Calculated properties

Within RPA+ on HSE06's orbitals, W migration by the interstitial mechanism in ZnTe (zinc-blende, charge 0, unpaired electrons: 4) (remark: The search reached its limit of time before it had tried every likely hop, so a lower path is likelier than usual; this method missed its lab check) is found to have a barrier to long-range migration in 3D of 0.77 eV.
Within RPA+ on HSE06's orbitals, nitrogen interstitial migration in zinc-blende ZnS (1- charge state) (remark: this method missed its lab check) is found to have a barrier to long-range migration in 3D of 1.45 eV.
Carbon interstitial migration in zinc-blende BN (2+ charge state) was studied in r²SCAN (remark: this method missed its lab check), where its barrier to long-range migration in 3D equals 1.47 eV.
Within r2SCAN on a learned potential's paths, oxygen vacancy diffusion in tetragonal GeO2 (ion charge: -2, path: the easiest) is found to have an activation energy for migration of 1.68 eV.
Within CCSD(T) embedded in RPA+, copper interstitial migration in GaN (1+ charge state) (remark: this method missed its lab check) is found to have a hopping barrier within the (0 0 1) plane of 0.80 eV.
Nitrogen interstitial migration in ordered crystalline InGaZnO4 (1- charge state) was studied in HSE, where its barrier to migration in the [0 1 0] direction equals 1.33 eV.
Indium interstitial migration in InSb (ion charge: 3, path: the easiest) was studied in r2SCAN+rVV10 on a learned potential's paths, where its activation energy for migration equals 0.65 eV.
Within RPA+ on r2SCAN's orbitals, tin interstitial migration in Si (2+ charge state) is found to have a barrier to long-range migration in 3D of 1.09 eV.